First-principles data

[LAK on r²SCAN geometries] amorphous InGaZnO4 of low density (5.24 g/cm³), Zn atom (bonded to 4 O; 3.59 Å from the defect) at interstitial H (charge -1; as a hydroxyl; nearest metals Ga at 2.5 Å, In at 2.6 Å, In at 2.8 Å, In at 2.8 Å and In at 3.1 Å) (remark: such values missed their lab check; a learned potential made the glass; metals trap two of the electrons, and in HSE06 such forms are almost never as stable as charge +1): electric quadrupole interaction constant C_Q(⁶⁷Zn) = -22.8 MHz
[scalar-relativistic CCSD(T)] two-atom system of uncharged Be and Cl in free space, lowest electronic state found, relative to the separate atoms (remark: not checked against measurements): interatomic potential energy U(r) at r = 1.3 Å = 1.692 eV, interatomic potential energy U(r) at r = 1.4 Å = -0.931 eV, interatomic potential energy U(r) at r = 1.5 Å = -2.490 eV
[LAK on r²SCAN geometries] a-In–Ga–Zn–O with cation ratio In:Ga:Zn = 5:1:6, Zn atom (neighbours O at 1.92, 1.98 and 1.99 Å; H at 1.71 Å; nearest metal Zn at 3.01 Å; 1.71 Å from the defect) at an O vacancy holding two H (charge +1; as two H on metals; the missing O was bonded to 4 Zn; nearest metals Zn at 1.8 Å, Zn at 1.9 Å, Zn at 1.9 Å, Zn at 2.1 Å and Ga at 3.5 Å) (remark: a learned potential made the glass; the structure isn't a minimum in HSE06; this form is never the stable one in HSE06): N_s↑ − N_s↓ in the atom's PAW sphere = 0.004 electrons, spin-up minus spin-down p occupancy of the atom's PAW sphere = 0.013 electrons, d-orbital spin population in the atom's PAW sphere = 0.022 electrons
[PBEsol + Landauer transport] (11-22)[1-100] symmetric tilt grain boundary of hcp Re (remark: the same calculation in r2SCAN missed its lab check): specific resistance (resistance × area) = 0.807 fΩ m², average probability of electron reflection = 50.4 %, Landauer conductance per unit area = 0.6249 ×10¹⁵ S/m²